Computed values

Task: estimate the PBEsol result for orthorhombic LiKO [No. 64] (+0.75% shear strain between [100] and [010]).
Answer: εs 11

Q: What does r²SCAN give for orthorhombic Cd3Mg2Se2Te3 [No. 44] (at 2 GPa)?
A: The εs is 9.

Task: estimate the PBEsol result for Na2PbGeBr6 [R3] (at 3 GPa).
Answer: εs 18

Q: What does PBEsol give for rhombohedral Zn3Cd3MgS7 [No. 160]?
A: The εs is 9.

Task: estimate the PBEsol result for ReO3-type HfCaF6.
Answer: εs 5

Task: estimate the PBEsol result for tetragonal CdSiN2 [No. 122] (-2.4% biaxial strain in the (001) plane).
Answer: εs 10

Task: estimate the PBEsol result for monoclinic AuSbO2 [No. 11].
Answer: εs 22

Q: What does PBEsol give for triclinic LiCsTeBrCl5 [No. 1]?
A: The εs is 9.

Q: What does PBEsol give for orthorhombic Y2O3 (yttria) [No. 60]?
A: The εs is 19.
Experiment gives Y2O3 (Ia-3) a static permittivity of 15 (approximate value).

Task: estimate the SOGGA result for trigonal Zn2SiO4 (zinc silicate) [No. 164].
Answer: εs 12
When Zn2SiO4 (willemite, R-3) is measured, the static permittivity is 6.6 (ceramic, microwave frequency).

Q: What does r2SCAN+D3(BJ)-ATM give for tetragonal MgK2SiS4 [No. 121]?
A: The εs is 7.

Task: estimate the PBEsol result for rhombohedral MoLi3O3F3 [No. 146].
Answer: εs 10

Q: What does r2SCAN+D3(BJ)-ATM give for tetragonal CuK4CsO2Se [No. 123] (-0.75% uniaxial strain along [001])?
A: The εs is 8.

Task: estimate the r2SCAN+D3(BJ) result for hexagonal Sr2BaBPO3 [No. 186].
Answer: εs 12

Task: estimate the r²SCAN result for NaCl-type magnesium selenide (-4.5% uniaxial strain along [111], other dimensions held).
Answer: εs 15

Q: What does PBEsol give for monoclinic CdCa4SrSe6 [No. 12] (-1.2% biaxial strain in the (010) plane)?
A: The εs is 16.

Q: What does PBEsol give for tetragonal Cd3MgS4 [No. 121]?
A: The εs is 9.

Q: What does r²SCAN give for cubic Be4Se3O [No. 215] (+1% uniaxial strain along [110])?
A: The εs is 10.

Q: What does r²SCAN give for orthorhombic Ba2Sb2O7 [No. 74]?
A: The εs is 15.

Q: What does r²SCAN give for orthorhombic BiSbO3 [No. 33]?
A: The εs is 29.

Q: What does PBEsol give for BaSrAsBr [R3m] (remark: doubtful)?
A: The εs is 14.

Q: What does PBEsol give for orthorhombic MgCa4S5 [No. 71]?
A: The εs is 16.

Q: What does r2SCAN+D4 give for tetragonal CuBS2 [No. 122]?
A: The εs is 9.

Q: What does PBEsol give for hexagonal SrHOI [No. 186] (at 6 GPa)?
A: The εs is 7.